First-principles data

orthorhombic VZrSiGe in Pmm2; GGA-PBE; near-Fermi-level density of states (DOS, window half-width ≈ 0.2 eV) 0.545 states/eV per atom
tetragonal CoFeMn in I4mm; GGA-PBE (remark: doubtful); near-Fermi-level density of states (DOS, window half-width ≈ 0.2 eV) 1.505 states/eV per atom; avg. Fermi velocity v$_{F}$ 2.521 10⁵ m/s; spin polarization near E$_{F}$ -28.03 %; maximum local spin moment 1.875 μB; direction-averaged ω$_{p}$ 5.549 eV; ω$_{p}$ (basal plane) 6.039 eV
CsCl-type NiBe; GGA-PBE; near-Fermi-level density of states (DOS, window half-width ≈ 0.2 eV) 0.493 states/eV per atom; avg. Fermi velocity v$_{F}$ 4.458 10⁵ m/s
cubic Ag$_{3}$Ta in Pm$\bar{3}$m, ε_[111] = +3%, uniaxial; LAK; near-Fermi-level density of states (DOS, window half-width ≈ 0.2 eV) 1.630 states/eV per atom
orthorhombic MoIrO$_{5}$ in Amm2, biaxial ε$_{∥}$ = -1.5%, (001) plane; GGA-PBE; near-Fermi-level density of states (DOS, window half-width ≈ 0.2 eV) 0.277 states/eV per atom; strain energy E$_{s}$ 10.90 meV per atom; average of the two in-plane principal stresses (tension taken as positive) -8.618 GPa
rhombohedral Cu$_{3}$InO$_{2}$ in R$\bar{3}$m, biaxial ε$_{∥}$ = +3.6%, (0001) plane; LDA; near-Fermi-level density of states (DOS, window half-width ≈ 0.2 eV) 0.063 states/eV per atom; strain energy E$_{s}$ 5.512 meV per atom; average of the two in-plane principal stresses (tension taken as positive) 1.558 GPa
tetragonal Al$_{2}$CoRu in P4/mmm, ε_[110] = +1%, uniaxial; r²SCAN; near-Fermi-level density of states (DOS, window half-width ≈ 0.2 eV) 0.439 states/eV per atom; avg. Fermi velocity v$_{F}$ 5.275 10⁵ m/s
rock salt neodymium monoselenide in Fm$\bar{3}$m; GGA-PBE; near-Fermi-level density of states (DOS, window half-width ≈ 0.2 eV) 2.139 states/eV per atom; avg. Fermi velocity v$_{F}$ 1.116 10⁵ m/s; spin polarization near E$_{F}$ 87.46 %; maximum local spin moment 3.246 μB; vs expt.: ordered moment = 1.57 μB (cubic, for Nd, 4.2 K)